formula, system, method, remark, result
solid Pt(C8H5F3NO)2 (C8H5F3NO has SMILES [O-]C(=Cc1ccccn1)C(F)(F)F), "molecular crystal, space group P-1, 2 formula units per primitive cell", r²SCAN-D4//rev-vdW-DF2, "the same calculation in rev-vdW-DF2 missed its lab check on differences between like compounds; melting and decomposition are ignored; this method overstates metal-organics' vapor pressures, on average over tenfold", log₁₀[p_vap(25 °C)/Pa] -6.5; log₁₀[p_vap(150 °C)/Pa] 0.6; log₁₀[p_vap(200 °C)/Pa] 2.4; log₁₀[p_vap(250 °C)/Pa] 3.9; temperature for a sublimation pressure of 1 Torr 464 K
solid Cu(acac)2, "molecular crystal, space group P21/c, 2 formula units per primitive cell", PBE0-D4//rev-vdW-DF2, "the same calculation in rev-vdW-DF2 missed its lab check on differences between like compounds; melting and decomposition are ignored; this method overstates metal-organics' vapor pressures, on average over tenfold", log₁₀[p_vap(100 °C)/Pa] 0.2
solid FeRu2(CO)12, "molecular crystal, space group Aea2, 4 formula units per primitive cell", rev-vdW-DF2, "this method missed its lab check on differences between like compounds; melting and decomposition are ignored; this method overstates metal-organics' vapor pressures, on average over tenfold; a very soft mode may overstate the entropy and pressure; this functional's sublimation energies depend on the pseudopotentials", log₁₀[p_vap(0 °C)/Pa] -0.3; log₁₀[p_vap(25 °C)/Pa] 1.3; log₁₀[p_vap(50 °C)/Pa] 2.7; log₁₀[p_vap(100 °C)/Pa] 4.8; temperature for a sublimation pressure of 1 Torr 313 K